Calculated properties

When the (10-14) surface of SnGe4Te4S (R3m) is calculated with r²SCAN+rVV10, the E_surf is 0.5 J m-2.
We ran r2SCAN on ordered Cd0.5Zn0.5Se (P-4m2) and found that its ε∞ (r2SCAN) is 6.50.
We ran r²SCAN+rVV10 on a neutral vacant Bi site (VBi) in Bi2Au2Ca3 (Immm) (bismuth chemical potential at its upper limit) and found that its ΔEf is 0.9 eV.
We ran r2SCAN on Bi2O6S (C2/c) and found that its average volume per atom is 13 Å^3/atom.
We ran HSE06+TS (on r²SCAN+D4's structures) on zirconium tritelluride (ZrTe3) (P2_1/m) (scheme: MBD-FI, parts: layers) and found that its E_exf (HSE06+TS) is 29.9 meV Å⁻².
We ran HSE06 on Cs3As2Cl9 (P-3m1) and found that its computed minimum direct band gap is 3.20 eV.
When MnZnGeO4 (Pnma) is calculated with HSE06, the computed energy band gap is 2.8 eV.
When the (01-12) surface of Sn3Sr9O2 (P-3m1) is calculated with r2SCAN, the ionization energy is 2.0 eV.